DFT results

## Li2PtP2O7 (Imma)
DFT-PBE results
density: 4.033 g/cm³
mean distance to the nearest neighbour: 1.658 Å
lattice constant a: 6.503 Å
lattice constant b: 13.21 Å
lattice constant c: 7.340 Å
mean distance from the Pt site to its 4 nearest neighbours: 2.054 Å

## Mg5Pb (#155)
DFT-PBEsol results
density: 3.905 g/cm³
mean distance to the nearest neighbour: 3.185 Å
lattice constant a: 5.570 Å
lattice constant c: 15.61 Å
mean distance from the Pb site to its 12 nearest neighbours: 3.209 Å